an As-site vacancy near the interface of Al$_2$O$_3$ atop As-terminated In$_{0.5}$Ga$_{0.5}$As(001) (distance into In$_{0.5}$Ga$_{0.5}$As from interface 1 of 9.7 Å, interface 1 being the upper (001) face of In$_{0.5}$Ga$_{0.5}$As with As termination, against Al$_2$O$_3$, neighbours 2 Ga + 2 In) was studied in HSE06 (remark: one site in one model; a metastable level; this method missed its lab check), where its (+3/+2) charge transition level above the VBM of In$_{0.5}$Ga$_{0.5}$As equals 0.02 eV, its conduction band minimum of In$_{0.5}$Ga$_{0.5}$As minus the (+3/+2) charge transition level equals 0.50 eV, its Fermi level above the amorphous Al$_2$O$_3$ VBM at which charge states +3 and +2 have equal formation energy equals 4.08 eV and its CTL (+3/+2) depth below the a-Al$_2$O$_3$ CBM equals 1.36 eV.
Within TASK, Ga vacancy near the pseudomorphic In$_{0.5}$Ga$_{0.5}$As/InP(001) interface (5.2 Å inside the In$_{0.5}$Ga$_{0.5}$As layer from interface no. 1, 4-fold As coordination) (remark: one site in one model; a metastable level in HSE06; a broken-symmetry spin state; the same calculation in HSE06 missed its lab check) is found to have a (-1/-2) charge transition level above the VBM of In$_{0.5}$Ga$_{0.5}$As of 0.17 eV.